Computed values

[SevenNet-0 (machine-learned potential)] V3Mo5 in P4/mmm, no. 123, -0.5% (001) biaxial strain (remark: without LO-TO splitting): maximum zone-center phonon frequency (no LO-TO splitting) = 222 cm^-1
[HISS] PbZn4Te5 in Imm2, no. 44, in the HgZn4Te5 lattice: calculated minimum direct energy gap = 2.185 eV
[r2SCAN] MnAlTe in F-43m, no. 216 (remark: not the ground state): net magnetization = 1.3 μ_B/atom
[PBEsol] In2Si in I4/mcm, no. 140, in the In2Al lattice (remark: without LO-TO splitting): maximum zone-center phonon frequency (no LO-TO splitting) = 209 cm^-1
[HISS+SOC] Mg2HgZnSe4 in I-42m: lowest Γ-point phonon frequency excluding acoustic modes (imaginary reported as negative) = 47.24 cm^-1
[r²SCAN+rVV10] CrTaAs2 in P-3m1: mean atomic volume = 17 Å3/atom
[r2SCAN] CoCuAl2 in P4/mmm, no. 123: net magnetization = 0.2 μ_B/atom
[PBEsol] TaRhNi in P63/mmc: formation energy from the elements = -0.4 eV atom⁻¹
[PBEsol] Pb3SnS2Se2 in R-3m, no. 166: lowest Γ-point phonon frequency excluding acoustic modes (imaginary reported as negative) = 31.88 cm^-1
[r2SCAN] TaTiC in Cm, on the lattice of TaVC: electron-phonon mass enhancement parameter λ = 0.593, electron mean free path λ (300 K) = 2.466 nm
[PBEsol] Mg5HgO6 in Amm2, no. 38: lowest Γ-point phonon frequency excluding acoustic modes (imaginary reported as negative) = 18.21 cm^-1
[r²SCAN0] Al2PAs in P-4m2, -3% biaxial strain in the (110) plane: calculated minimum direct energy gap = 2.778 eV